First-principles data

Crystal  System  Method  Remark  ΔEB(O 1s, initial state) with respect to the pristine-film O average [eV]  O 1s binding energy shift without final-state effects, relative to the same atom in the absence of the defect [eV]
gallium zinc oxide (amorphous, 2 Ga per 1 Zn)  O atom (bonded to 3 Ga; 3.01 Å from the defect) at an O vacancy with one H 3.4 Å away (charge +1; as H on metal; the missing O was bonded to 2 Ga and 1 Zn; the metals nearest to the vacant site are Ga at 1.7 Å, Ga at 2.0 Å, Zn at 2.1 Å, Ga at 3.3 Å and Zn at 3.4 Å)  r2SCAN  not checked against measurements; a learned potential made the glass; without the cell's charged background, about 0.2 eV higher per unit of positive charge; with the core hole its sign may differ  0.46  0.04
am-InGaZnO4  O atom (bonded to 3 In and 1 Zn; 3.73 Å from the defect) at interstitial H (charge +1; as a hydroxyl; nearest metals Zn at 2.6 Å, In at 2.6 Å, Ga at 2.6 Å, In at 2.7 Å and Zn at 2.8 Å)  r2SCAN  not checked against measurements; a learned potential made the glass; includes a lasting rearrangement of the glass; without the cell's charged background, about 0.2 eV higher per unit of positive charge; with the core hole its sign may differ  -0.04  -0.02